First-principles data

A nearest-neighbor Mg$_\text{Hf}$–S$_\text{O}$ pair in monoclinic hafnium oxide (No. 14) (charge -1, spin 1/2, on the O site with 3 Hf at a mean 2.08 Å, about C1 symmetry, nucleus: Hf with 6 O at 2.04 to 2.23 Å and 1 S at 2.75 Å, 2.75 Å from the atom with the most spin) was studied in HSE06 (remark: this charge is never the stable one; the isotropic part lacks core polarization), where its principal ¹⁷⁷Hf hyperfine value (smallest in size) equals 23.8 MHz, its principal ¹⁷⁷Hf hyperfine value (middle in size) equals 24.4 MHz and its principal ¹⁷⁷Hf hyperfine value (largest in size) equals 41.5 MHz.
Within HSE06, a Ta$_\text{Hf}$ center in ordered Hf$_{0.5}$Zr$_{0.5}$O$_{2}$ (No. 7) (polar orthorhombic phase, Hf and Zr in alternate (001) planes, charge -1, spin 1, about C1 symmetry, nucleus: Hf with 7 O at 2.05 to 2.22 Å, 3.48 Å from the atom with the most spin) (remark: hardly checked against measurements for such a metal; the isotropic part lacks core polarization) is found to have a principal ¹⁷⁷Hf hyperfine value (smallest in size) of 8.56 MHz, a principal ¹⁷⁷Hf hyperfine value (middle in size) of 9.18 MHz and a principal ¹⁷⁷Hf hyperfine value (largest in size) of 9.54 MHz.